1. AlEt3 adsorbed on bare θ-TaN(0001), ending in Ta, undissociated, 1.12 molecules/nm²: vdW-DF2 (remark: the same calculation in r2SCAN+rVV10 missed its lab check; counts from the monomer, though the vapour can be largely dimers; the surface is metastable, as it has a lower form) energy of adsorption, negative when adsorption is favorable -1.46 eV
2. SiMe3(NEt2) adsorbed on diamond(100)-(2×1), with one H on each dimer atom, undissociated, 0.99 molecules/nm²: ωB97M-V//r²SCAN+rVV10 (remark: not checked against measurements) energy of adsorption, negative when adsorption is favorable -0.70 eV
3. SiF4 adsorbed at the bare (0001) face of α-Al2O3, undissociated, 0.73 molecules/nm²: RPBE-D3//r²SCAN+rVV10 (remark: not checked against measurements; partly dissociated, with a bond stretched by over 18%; a bond of the surface opens) energy of adsorption, negative when adsorption is favorable -1.83 eV
4. AlH2(CH3) on the Al-terminated (100) surface of RuAl: rev-vdW-DF2 (remark: this method missed its lab check) Ead (negative = bound) -2.41 eV, ΔEf (vs. Al(s), CH4(g), H2(g)) -0.83 eV